DFT results

## ordered CuGaS₀.₅Te₁.₅ [C2], under biaxial strain of +2% in the (001) plane, other dimensions fixed
HSE results
calculated energy band gap: 1.2 eV